- Nb4FeSe8 (space group C2/m), sheet, 2 layers: PBE+D3(BJ) (remark: doubtful) cleavage energy Ecl 0.62 J/m^2
- Zr₂WMoAl₁₂ (space group Pmmm): DFT-PBE (remark: doubtful: it includes the strain energy of another functional's geometry) formation energy per atom -0.33 eV per atom